Relaxed structures from a DFT study of these cases:
- an S vacancy with added F near the interface of amorphous Al2O3 on monolayer MoS2
- an S vacancy near the interface of amorphous Al2O3 on monolayer MoS2

They can include metastable forms and reference structures, such as a clean host or a free molecule. Learned potentials proposed many of the starting structures, and made any amorphous part.

A periodic cell (Al60FH8Mo16O94S32, charge -1), relaxed in r2SCAN+rVV10:
211
Lattice="12.6898 0 0 0 10.9897 0 0 0 19.6064" pbc="T T T"
S 6.463 1.867 1.441
S 4.868 4.612 1.435
S 8.042 4.614 1.433
S 11.222 4.612 1.446
S 0.106 7.37 1.419
S 3.288 7.36 1.421
S 6.452 7.365 1.436
S 9.624 7.374 1.436
S 4.885 10.108 1.444
S 8.047 10.111 1.446
S 0.094 1.88 1.515
S 3.307 1.864 1.461
S 9.632 1.868 1.456
S 1.683 4.598 1.465
S 1.731 10.105 1.48
S 11.197 10.116 1.459
Mo 4.886 0.949 3.007
Mo 11.209 0.945 3.028
Mo 1.713 0.959 3.017
Mo 8.041 0.952 3.005
Mo 0.104 3.714 3.043
Mo 3.293 3.699 3.009
Mo 6.456 3.701 2.997
Mo 9.63 3.711 3.002
Mo 4.866 6.443 2.995
Mo 8.039 6.447 2.985
Mo 1.694 6.452 2.976
Mo 11.216 6.452 2.985
Mo 0.102 9.191 2.995
Mo 3.302 9.18 2.999
Mo 6.466 9.19 3.004
Mo 9.627 9.199 3.012
S 0.113 7.361 4.546
S 3.263 7.359 4.53
S 9.629 7.359 4.548
S 1.697 10.092 4.533
S 0.118 1.869 4.589
S 3.309 1.865 4.56
S 6.461 1.874 4.566
S 9.62 1.881 4.563
S 1.709 4.636 4.572
S 4.876 4.619 4.561
S 8.038 4.623 4.556
S 11.2 4.647 4.564
S 6.455 7.354 4.552
S 4.88 10.102 4.567
S 8.042 10.11 4.57
S 11.217 10.101 4.575
H 2.032 10.54 6.617
F 4.551 6.65 6.657
H 8.511 6.806 6.777
H 9.211 1.914 7.069
H 3.292 2.268 7.327
O 11.514 3.467 7.312
O 2.326 2.576 7.391
O 2.409 10.83 7.463
O 11.774 6.531 7.7
O 8.68 6.766 7.729
O 10.656 9.087 7.652
O 12.464 0.575 7.829
O 4.839 1.935 7.783
O 9.605 1.596 7.887
O 0.86 8.848 7.878
O 6.779 4.465 8.045
O 3.986 4.631 8.138
Al 12.127 4.847 8.115
O 1.194 5.283 8.079
Al 1.453 1.231 8.242
Al 11.417 2.003 8.212
Al 10.355 7.491 8.199
Al 12.101 9.812 8.229
Al 4.191 6.393 8.33
Al 0.933 7.095 8.343
Al 5.377 3.506 8.415
O 2.807 7.524 8.408
Al 2.348 4.022 8.491
Al 2.648 9.313 8.504
O 4.668 9.803 8.486
Al 5.293 0.522 8.71
Al 7.279 5.979 8.651
O 5.856 7.073 8.736
O 6.961 1.005 9.143
O 0.527 2.655 9.231
Al 8.682 1.358 9.416
Al 5.644 8.641 9.457
O 2.464 1.055 9.684
O 11.671 4.784 9.855
O 10.22 7.197 9.914
O 10.935 1.883 9.966
O 0.337 7.27 10.027
O 12.117 9.851 10.017
O 5.352 3.309 10.211
O 2.68 3.698 10.186
O 9.47 10.964 10.187
O 7.792 6.07 10.349
O 6.999 9.298 10.321
O 2.267 9.623 10.267
O 3.857 6.103 10.438
O 4.979 0.491 10.523
Al 1.681 2.317 10.661
O 8.123 2.52 10.66
Al 11.858 3.235 10.693
Al 11.309 0.229 10.827
Al 11.635 6.359 10.754
Al 6.305 1.873 10.878
Al 0.696 8.809 10.921
Al 3.245 0.1 10.973
O 4.754 8.542 10.968
Al 4.089 4.44 11.055
Al 8.349 10.057 11.137
Al 9.045 7.102 11.335
O 0.245 0.861 11.41
Al 3.539 7.431 11.573
Al 6.934 5.562 11.792
Al 5.742 9.908 11.791
O 0.568 3.19 11.857
O 9.286 8.785 11.887
O 7.177 0.134 12.05
O 10.643 3.511 12.046
Al 8.93 3.092 12.084
O 10.355 6.208 12.124
O 1.888 7.856 12.129
O 2.693 1.622 12.164
O 5.416 4.906 12.294
O 12.674 5.662 12.261
O 12.186 8.409 12.352
O 4.038 10.349 12.468
O 10.727 10.795 12.524
O 5.968 2.232 12.649
O 2.963 4.351 12.646
O 7.801 4.277 12.718
O 7.827 6.76 12.754
Al 0.844 1.499 12.927
Al 1.102 4.395 13.094
Al 11.042 4.914 13.11
Al 0.582 7.133 13.136
Al 10.671 9.076 13.065
O 8.916 1.786 13.238
O 6.316 8.982 13.238
O 4.111 7.071 13.319
Al 7.176 1.213 13.648
Al 3.298 2.675 13.616
Al 10.407 1.018 13.725
Al 6.171 3.78 13.698
O 1.502 10.981 13.816
Al 3.241 10.793 13.901
Al 3.478 5.553 14.022
O 12.089 1.515 14.099
Al 8.19 5.696 14.121
O 1.567 2.823 14.151
O 1.647 5.837 14.17
Al 4.987 8.343 14.175
O 12.271 4.315 14.321
O 9.732 4.789 14.331
O 4.423 3.847 14.503
O 9.568 8.6 14.505
O 3.821 1.266 14.693
O 12.198 7.123 14.674
O 6.639 5.218 14.83
Al 7.551 9.107 14.778
O 7.026 10.877 14.84
O 6.96 2.586 14.85
O 11.797 9.72 14.925
O 3.734 9.45 14.956
Al 0.339 10.922 15.113
O 9.856 0.395 15.229
Al 12.685 2.807 15.39
O 6.093 8.202 15.53
Al 0.156 5.618 15.666
O 8.545 6.538 15.745
O 3.734 5.835 15.832
Al 10.209 7.105 15.771
Al 12.627 8.345 16.003
Al 10.111 9.765 16.049
Al 10.003 4.323 16.052
O 10.889 2.789 16.24
O 1.225 9.607 16.243
O 0.591 1.271 16.262
Al 4.514 4.3 16.266
Al 4.166 1.405 16.439
O 11.103 5.651 16.412
O 0.766 4.091 16.492
Al 2.964 9.493 16.536
O 8.325 9.583 16.452
Al 7.111 2.723 16.612
Al 7.186 5.481 16.612
O 1.061 6.977 16.638
Al 9.931 1.368 16.691
Al 7.15 10.976 16.677
O 8.432 4.101 16.803
O 10.989 8.318 16.792
O 5.819 1.283 16.92
O 3.446 2.982 16.852
O 5.998 4.058 17.078
Al 2.732 6.584 17.13
O 3.089 0.168 17.239
O 8.245 1.408 17.166
Al 5.657 8.042 17.221
O 3.725 8.11 17.354
O 10.634 10.958 17.501
Al 2.054 3.792 17.634
Al 1.429 0.751 17.689
O 6.416 6.616 17.707
O 6.034 9.752 17.728
H 11.435 10.852 18.055
O 2.716 5.256 18.226
H 5.514 10.19 18.413
O 1.569 2.332 18.564
O 0.337 10.831 18.669
H 0.503 9.938 18.972
H 0.959 2.365 19.327

A periodic cell (Al60FH8Mo16O94S32, net moment 1 μB), relaxed in r2SCAN+rVV10:
211
Lattice="12.6898 0 0 0 10.9897 0 0 0 19.6064" pbc="T T T"
S 11.562 4.326 1.548
S 0.459 7.076 1.536
S 3.63 7.068 1.544
S 9.959 7.085 1.545
S 0.431 1.591 1.623
S 3.626 1.577 1.56
S 6.794 1.582 1.555
S 9.967 1.582 1.557
S 2.035 4.323 1.582
S 5.207 4.321 1.555
S 8.377 4.328 1.551
S 6.793 7.075 1.553
S 2.051 9.818 1.557
S 5.21 9.82 1.55
S 8.378 9.826 1.551
S 11.535 9.825 1.562
Mo 2.039 0.659 3.116
Mo 5.212 0.658 3.112
Mo 8.377 0.664 3.108
Mo 11.544 0.658 3.126
Mo 0.445 3.427 3.147
Mo 3.627 3.408 3.123
Mo 6.795 3.413 3.114
Mo 9.97 3.424 3.107
Mo 2.044 6.161 3.104
Mo 5.208 6.151 3.107
Mo 8.38 6.159 3.103
Mo 11.554 6.168 3.088
Mo 0.445 8.906 3.096
Mo 3.63 8.896 3.109
Mo 6.795 8.912 3.108
Mo 9.961 8.912 3.113
S 11.542 4.363 4.649
S 0.451 7.076 4.649
S 2.031 9.804 4.635
S 0.45 1.577 4.684
S 3.629 1.566 4.665
S 6.795 1.579 4.671
S 9.963 1.592 4.654
S 2.048 4.341 4.681
S 5.213 4.325 4.674
S 8.382 4.333 4.669
S 3.627 7.066 4.66
S 6.793 7.077 4.661
S 9.972 7.078 4.652
S 5.21 9.816 4.665
S 8.378 9.825 4.672
S 11.554 9.811 4.67
H 8.171 7.132 6.81
F 3.503 8.871 6.895
H 2.957 0.023 7.01
H 8.851 1.514 7.016
O 11.39 3.343 7.241
H 3.277 2.234 7.422
O 2.295 2.49 7.475
O 2.184 10.818 7.549
O 11.508 6.378 7.686
O 8.432 6.904 7.713
O 0.52 8.669 7.675
O 10.452 9.059 7.681
O 9.4 1.447 7.798
O 4.833 2.035 7.761
O 12.326 0.543 7.851
O 6.646 4.561 7.947
Al 11.145 1.864 8.035
O 0.945 5.13 8.025
O 5.579 10.043 7.991
O 3.833 4.747 8.088
Al 11.906 4.693 8.148
Al 2.238 9.029 8.059
Al 10.156 7.445 8.184
Al 11.919 9.781 8.207
Al 0.614 6.919 8.271
Al 1.32 1.212 8.385
Al 5.265 3.622 8.4
O 2.437 7.231 8.363
Al 2.183 3.976 8.5
O 5.584 7.123 8.53
Al 5.556 0.659 8.585
Al 7.071 6.061 8.617
Al 3.917 6.397 8.725
O 7.026 1.331 9.23
Al 5.723 8.798 9.16
O 0.587 2.677 9.319
Al 8.779 1.542 9.516
O 10.728 1.931 9.785
O 2.287 0.94 9.886
O 11.529 4.634 9.887
O 10.04 7.127 9.886
O 2.046 9.397 9.886
O 0.072 7.205 9.957
O 12.021 9.909 10.005
O 9.375 0.015 10.215
O 5.349 3.478 10.209
O 2.746 3.743 10.171
O 4.937 0.39 10.297
O 7.543 6.204 10.322
O 6.94 9.243 10.355
O 3.816 6.204 10.514
O 4.471 8.807 10.504
Al 3.275 10.601 10.514
O 8.183 2.73 10.718
Al 11.879 3.024 10.726
Al 11.439 6.231 10.72
Al 11.117 0.238 10.83
Al 1.81 2.391 10.77
Al 0.52 8.731 10.803
Al 6.391 2.076 10.855
Al 4.055 4.507 11.138
Al 8.256 10.089 11.15
Al 8.913 7.159 11.325
O 12.498 1.217 11.441
Al 3.424 7.663 11.485
Al 5.657 10.073 11.58
Al 6.822 5.667 11.817
O 7.095 0.28 11.935
O 0.617 3.331 11.874
O 9.235 8.827 11.872
O 1.738 7.929 11.998
O 10.662 3.453 12.137
O 10.162 6.125 12.073
Al 8.914 3.239 12.187
O 3.807 10.318 12.241
O 12.524 5.74 12.27
O 12.066 8.482 12.332
O 2.583 1.776 12.355
O 5.315 5.026 12.357
O 5.929 2.357 12.603
O 10.58 10.866 12.556
O 7.712 4.4 12.737
O 2.881 4.499 12.661
O 7.716 6.874 12.759
Al 0.686 1.695 12.945
Al 1.017 4.543 13.129
Al 10.966 4.943 13.124
Al 0.453 7.228 13.108
O 6.153 9.165 13.052
Al 10.585 9.164 13.092
O 4.013 7.287 13.193
O 8.81 1.881 13.273
Al 3.066 0.095 13.605
Al 7.086 1.318 13.614
O 1.307 0.132 13.74
Al 10.312 1.129 13.736
Al 3.152 2.855 13.712
Al 6.08 3.876 13.723
Al 3.416 5.756 13.95
Al 4.846 8.613 14.04
Al 8.108 5.785 14.113
O 1.568 6.037 14.109
O 11.972 1.654 14.155
O 1.441 3.012 14.253
O 9.634 4.833 14.339
O 12.183 4.46 14.38
O 4.348 3.971 14.51
O 9.439 8.718 14.499
O 3.729 1.393 14.639
O 12.041 7.221 14.674
Al 7.49 9.206 14.748
O 6.854 2.673 14.848
O 6.556 5.319 14.831
O 3.59 9.704 14.764
O 6.956 10.964 14.782
O 11.68 9.826 14.894
Al 0.214 0.069 15.093
O 9.779 0.514 15.26
O 5.969 8.36 15.385
Al 12.585 2.936 15.451
Al -0.001 5.735 15.72
O 8.459 6.64 15.724
O 3.65 5.996 15.757
Al 10.116 7.218 15.773
Al 12.518 8.471 15.965
Al 9.887 4.429 16.079
Al 10.004 9.881 16.052
O 1.109 9.737 16.192
O 0.485 1.376 16.295
O 10.791 2.912 16.301
Al 4.404 4.455 16.256
Al 4.075 1.532 16.372
Al 2.865 9.671 16.356
O 8.219 9.692 16.445
O 10.971 5.765 16.453
Al 7.051 0.104 16.631
Al 6.998 2.837 16.611
O 0.638 4.229 16.567
Al 7.076 5.595 16.596
O 0.939 7.101 16.617
Al 9.838 1.484 16.721
O 3.343 3.107 16.808
O 8.314 4.215 16.822
O 10.89 8.444 16.786
O 5.72 1.399 16.887
Al 2.634 6.737 17.046
O 5.884 4.182 17.076
Al 5.527 8.187 17.081
O 3.018 0.289 17.171
O 8.142 1.517 17.165
O 3.612 8.281 17.195
O 10.552 0.081 17.535
Al 1.982 3.919 17.633
O 6.281 6.777 17.619
O 5.913 9.879 17.64
Al 1.38 0.854 17.688
H 11.325 10.953 18.11
O 2.678 5.403 18.151
H 5.285 10.355 18.194
O 1.556 2.437 18.582
H 0.532 9.932 18.802
O 0.432 10.885 18.774
H 1.018 2.448 19.39

A periodic cell (Al60FH8Mo16O94S32, net moment 1 μB), relaxed in r2SCAN+rVV10:
211
Lattice="12.6898 0 0 0 10.9897 0 0 0 19.6064" pbc="T T T"
S 0.104 7.333 1.438
S 3.284 7.325 1.44
S 0.092 1.842 1.53
S 3.302 1.827 1.478
S 6.458 1.833 1.46
S 9.629 1.832 1.472
S 1.683 4.563 1.485
S 4.864 4.576 1.454
S 8.038 4.579 1.452
S 11.219 4.576 1.463
S 6.45 7.33 1.454
S 9.621 7.34 1.453
S 1.724 10.069 1.497
S 4.88 10.072 1.463
S 8.043 10.077 1.462
S 11.196 10.082 1.473
Mo 1.709 0.921 3.032
Mo 4.88 0.914 3.024
Mo 8.037 0.918 3.02
Mo 11.206 0.91 3.043
Mo 3.291 3.663 3.026
Mo 6.451 3.667 3.013
Mo 9.626 3.675 3.018
Mo 1.691 6.415 2.994
Mo 4.862 6.409 3.01
Mo 8.035 6.414 3.002
Mo 11.212 6.417 3.002
Mo 3.297 9.144 3.017
Mo 0.096 9.157 3.01
Mo 6.463 9.155 3.019
Mo 9.624 9.166 3.025
Mo 0.1 3.678 3.058
S 3.264 7.321 4.541
S 1.691 10.055 4.546
S 0.114 1.834 4.6
S 3.305 1.827 4.574
S 6.457 1.839 4.579
S 9.617 1.845 4.574
S 1.706 4.597 4.585
S 4.873 4.586 4.576
S 8.034 4.588 4.569
S 11.197 4.608 4.575
S 0.108 7.327 4.557
S 6.452 7.32 4.565
S 9.627 7.328 4.559
S 4.878 10.067 4.58
S 8.039 10.076 4.583
S 11.212 10.065 4.587
H 2.01 10.534 6.628
F 4.544 6.666 6.659
H 8.503 6.823 6.785
H 9.216 1.988 7.1
H 3.303 2.279 7.327
O 11.517 3.482 7.303
O 2.333 2.588 7.378
O 2.411 10.84 7.456
O 11.769 6.546 7.689
O 8.679 6.782 7.735
O 10.659 9.105 7.667
O 12.467 0.589 7.819
O 4.838 1.946 7.773
O 9.612 1.622 7.897
O 0.864 8.861 7.866
O 6.781 4.478 8.043
O 3.988 4.643 8.128
Al 12.126 4.864 8.111
O 1.194 5.299 8.068
Al 1.458 1.245 8.232
Al 11.431 2.023 8.222
Al 10.354 7.498 8.207
Al 12.117 9.832 8.227
Al 4.191 6.404 8.343
Al 0.94 7.111 8.342
Al 5.378 3.517 8.412
O 2.808 7.538 8.409
Al 2.349 4.037 8.479
Al 2.663 9.328 8.508
O 4.664 9.813 8.488
Al 5.293 0.535 8.71
Al 7.279 5.991 8.661
O 5.857 7.086 8.733
O 6.959 1.016 9.135
O 0.524 2.665 9.214
Al 8.675 1.37 9.417
Al 5.646 8.653 9.461
O 2.461 1.067 9.678
O 11.668 4.802 9.849
O 10.22 7.216 9.919
O 10.942 1.896 9.976
O 0.333 7.286 10.019
O 12.126 9.874 10.018
O 5.346 3.316 10.206
O 2.677 3.711 10.176
O 9.468 10.975 10.187
O 7 9.308 10.327
O 2.264 9.64 10.267
O 3.861 6.111 10.428
O 7.793 6.083 10.356
O 4.976 0.509 10.518
Al 1.678 2.332 10.65
O 8.117 2.527 10.665
Al 11.84 3.261 10.701
Al 11.287 0.241 10.829
Al 11.635 6.376 10.759
Al 6.3 1.88 10.884
Al 0.705 8.813 10.928
Al 3.248 0.117 10.976
O 4.752 8.55 10.97
Al 4.088 4.448 11.056
Al 8.348 10.068 11.146
Al 9.045 7.118 11.346
O 0.242 0.867 11.404
Al 3.546 7.431 11.577
O 0.559 3.189 11.847
Al 6.934 5.575 11.799
Al 5.742 9.912 11.8
O 9.291 8.8 11.898
O 10.633 3.529 12.05
O 7.171 0.143 12.053
Al 8.921 3.102 12.091
O 10.359 6.225 12.127
O 1.892 7.857 12.122
O 2.686 1.63 12.155
O 5.415 4.915 12.29
O 12.677 5.666 12.254
O 12.191 8.417 12.347
O 4.04 10.364 12.467
O 10.727 10.806 12.525
O 2.96 4.355 12.639
O 5.96 2.242 12.653
O 7.795 4.288 12.727
O 7.828 6.771 12.763
Al 0.853 1.501 12.929
Al 1.099 4.397 13.092
Al 11.037 4.929 13.117
Al 0.586 7.136 13.135
Al 10.682 9.087 13.081
O 8.912 1.794 13.244
O 6.311 8.987 13.246
O 4.111 7.071 13.322
Al 3.3 2.68 13.612
Al 10.404 1.028 13.729
Al 7.17 1.221 13.654
Al 6.168 3.789 13.7
O 1.503 10.983 13.815
Al 3.243 10.793 13.906
Al 3.474 5.556 14.027
O 12.091 1.519 14.095
O 1.566 2.828 14.144
Al 8.183 5.708 14.133
O 1.647 5.839 14.168
Al 4.986 8.34 14.183
O 12.269 4.322 14.318
O 9.729 4.806 14.337
O 4.419 3.855 14.5
O 9.566 8.605 14.515
O 3.818 1.272 14.692
O 12.202 7.128 14.668
O 6.63 5.228 14.84
Al 7.549 9.112 14.786
O 7.026 10.883 14.845
O 6.953 2.594 14.855
O 11.799 9.72 14.907
O 3.725 9.445 14.958
Al 0.331 10.933 15.107
O 9.862 0.4 15.234
Al 12.681 2.815 15.389
O 6.092 8.205 15.538
Al 0.155 5.625 15.664
O 3.727 5.835 15.844
O 8.537 6.548 15.758
Al 10.2 7.115 15.781
Al 12.627 8.35 15.994
Al 10.001 4.335 16.056
Al 10.107 9.772 16.054
O 10.887 2.799 16.238
O 0.586 1.278 16.26
Al 4.522 4.303 16.261
O 1.211 9.626 16.265
Al 4.166 1.413 16.438
O 11.103 5.662 16.414
O 0.765 4.097 16.489
Al 2.957 9.495 16.539
O 8.324 9.591 16.462
Al 7.111 2.732 16.617
Al 7.183 5.491 16.625
O 1.062 6.988 16.634
Al 9.93 1.38 16.692
Al 7.149 10.984 16.681
O 8.431 4.11 16.811
O 10.994 8.331 16.793
O 5.817 1.29 16.926
O 3.448 2.991 16.855
O 5.998 4.066 17.089
Al 2.727 6.587 17.14
O 3.091 0.173 17.238
O 8.245 1.416 17.171
Al 5.654 8.05 17.229
O 3.72 8.117 17.365
O 10.639 10.973 17.508
Al 2.052 3.798 17.631
Al 1.427 0.75 17.682
O 6.414 6.626 17.724
O 6.034 9.762 17.736
H 11.433 10.881 18.07
O 2.689 5.266 18.247
H 5.474 10.221 18.373
O 1.568 2.334 18.564
O 0.369 10.84 18.717
H 0.463 9.893 18.83
H 0.945 2.372 19.312

A periodic cell (Al60FH8Mo16O94S32, net moment 1 μB), relaxed in r2SCAN+rVV10:
211
Lattice="12.6898 0 0 0 10.9897 0 0 0 19.6064" pbc="T T T"
S 9.728 1.839 1.447
S 8.156 4.577 1.434
S 11.346 4.594 1.441
S 0.258 7.333 1.436
S 9.748 7.356 1.41
S 11.294 10.103 1.441
S 6.558 1.825 1.469
S 0.195 1.893 1.521
S 3.42 1.863 1.494
S 1.81 4.638 1.532
S 4.997 4.589 1.541
S 6.541 7.326 1.502
S 1.856 10.107 1.482
S 4.943 10.071 1.511
S 8.118 10.075 1.46
S 3.478 7.303 1.654
Mo 8.15 0.915 3.015
Mo 11.309 0.932 3.017
Mo 1.796 0.968 3.024
Mo 6.6 3.633 3.033
Mo 9.752 3.683 2.995
Mo 8.201 6.422 2.979
Mo 11.323 6.44 2.977
Mo 0.197 9.189 2.981
Mo 9.735 9.176 2.999
Mo 4.982 0.917 3.059
Mo 0.214 3.717 3.064
Mo 3.39 3.676 3.084
Mo 1.772 6.475 3.073
Mo 3.341 9.205 3.08
Mo 6.567 9.166 3.055
Mo 5.076 6.332 3.164
F 2.834 7.734 4.437
S 9.763 7.348 4.544
S 1.724 10.148 4.544
S 3.384 1.817 4.6
S 6.59 1.811 4.605
S 0.198 1.869 4.593
S 9.735 1.857 4.559
S 1.803 4.643 4.621
S 8.194 4.589 4.561
S 11.301 4.639 4.564
S 6.719 7.344 4.576
S 0.153 7.373 4.563
S 4.967 10.059 4.623
S 8.173 10.088 4.586
S 11.314 10.089 4.562
S 4.983 4.437 4.742
S 4.339 6.195 5.62
H 2.014 10.565 6.593
H 8.408 6.914 6.77
H 9.156 1.938 7.062
H 3.287 2.281 7.315
O 11.472 3.469 7.305
O 2.315 2.584 7.36
O 2.375 10.84 7.452
O 10.629 9.101 7.644
O 11.722 6.541 7.685
O 8.587 6.833 7.718
O 12.438 0.591 7.822
O 4.786 1.973 7.788
O 9.55 1.604 7.874
O 0.837 8.846 7.859
O 6.704 4.492 8.024
Al 12.073 4.853 8.105
O 1.144 5.294 8.074
Al 1.431 1.249 8.223
Al 11.355 1.995 8.177
O 3.916 4.704 8.17
Al 10.3 7.51 8.186
Al 12.077 9.823 8.214
Al 0.854 7.096 8.306
O 2.808 7.514 8.329
Al 5.317 3.533 8.433
Al 2.244 3.987 8.506
Al 2.611 9.319 8.476
O 4.625 9.823 8.451
Al 7.194 6.009 8.618
O 5.692 7.068 8.629
Al 5.234 0.546 8.702
Al 4.031 6.348 8.788
O 6.904 1.012 9.127
O 0.573 2.713 9.198
Al 8.62 1.357 9.394
Al 5.606 8.665 9.399
O 2.437 1.048 9.671
O 11.635 4.796 9.844
O 10.963 1.888 9.941
O 10.174 7.193 9.896
O 0.314 7.27 10.008
O 12.095 9.857 10.001
O 5.321 3.32 10.223
O 2.678 3.696 10.193
O 2.245 9.596 10.244
O 9.441 10.988 10.17
O 7.683 6.129 10.321
O 6.973 9.29 10.264
O 4.936 0.482 10.517
O 3.763 6.106 10.547
O 8.091 2.522 10.641
Al 1.665 2.31 10.663
Al 11.837 3.255 10.686
Al 11.298 0.242 10.813
Al 11.599 6.371 10.751
Al 6.277 1.86 10.883
O 4.733 8.511 10.922
Al 0.655 8.809 10.911
Al 3.203 0.09 10.966
Al 4.055 4.392 11.127
Al 8.313 10.062 11.099
Al 9.002 7.109 11.32
O 0.25 0.859 11.393
Al 3.495 7.504 11.657
O 0.547 3.192 11.846
Al 6.905 5.564 11.793
Al 5.707 9.898 11.771
O 9.244 8.795 11.861
O 7.131 0.135 12.009
O 10.617 3.505 12.033
Al 8.903 3.084 12.069
O 10.31 6.197 12.102
O 2.681 1.617 12.161
O 1.836 7.892 12.151
O 5.385 4.918 12.302
O 12.64 5.663 12.252
O 12.127 8.385 12.321
O 3.984 10.299 12.445
O 10.716 10.798 12.504
O 5.941 2.233 12.647
O 2.938 4.339 12.66
O 7.774 4.274 12.696
O 7.805 6.758 12.744
Al 0.823 1.492 12.926
Al 10.628 9.08 13.041
Al 1.068 4.39 13.098
Al 11.01 4.91 13.1
Al 0.532 7.132 13.138
O 8.89 1.769 13.213
O 6.282 8.98 13.217
O 4.081 7.086 13.342
Al 7.155 1.209 13.642
Al 3.274 2.664 13.635
Al 10.387 1.015 13.716
Al 6.154 3.777 13.706
O 1.481 10.977 13.813
Al 3.219 10.782 13.894
Al 3.451 5.553 14.036
O 12.068 1.513 14.09
O 1.542 2.816 14.147
Al 8.174 5.701 14.117
O 1.621 5.839 14.157
Al 4.981 8.352 14.194
O 12.246 4.313 14.311
O 9.707 4.78 14.322
O 4.406 3.844 14.505
O 9.538 8.614 14.485
O 3.809 1.253 14.683
O 12.164 7.12 14.672
O 6.951 2.582 14.843
O 6.624 5.218 14.822
Al 7.558 9.103 14.779
O 7.018 10.868 14.826
O 11.782 9.716 14.92
O 3.722 9.451 14.959
Al 0.323 10.919 15.117
O 9.842 0.397 15.223
Al 12.66 2.802 15.39
O 6.096 8.206 15.53
Al 0.132 5.613 15.668
O 8.531 6.544 15.732
O 3.714 5.833 15.832
Al 10.197 7.1 15.772
Al 9.985 4.319 16.046
Al 12.61 8.344 15.999
Al 10.103 9.768 16.042
O 10.874 2.788 16.233
O 1.208 9.606 16.248
O 0.574 1.268 16.262
Al 4.496 4.298 16.271
Al 4.155 1.4 16.433
O 11.084 5.644 16.409
O 0.749 4.087 16.483
Al 2.95 9.492 16.539
O 8.32 9.587 16.451
Al 7.098 2.721 16.608
Al 7.171 5.479 16.61
O 1.042 6.974 16.628
Al 9.919 1.368 16.688
Al 7.141 10.974 16.67
O 3.429 2.976 16.839
O 8.415 4.101 16.796
O 10.972 8.318 16.786
O 5.809 1.281 16.907
O 5.984 4.056 17.072
Al 2.713 6.584 17.131
O 3.079 0.167 17.233
O 8.234 1.407 17.162
Al 5.649 8.044 17.223
O 3.712 8.108 17.353
O 10.639 10.962 17.49
Al 2.039 3.788 17.625
Al 1.423 0.753 17.689
O 6.403 6.614 17.703
O 6.024 9.755 17.724
H 11.423 10.858 18.064
O 2.698 5.252 18.22
H 5.504 10.197 18.405
O 1.576 2.331 18.562
O 0.367 10.829 18.706
H 0.5 9.901 18.906
H 0.985 2.36 19.342
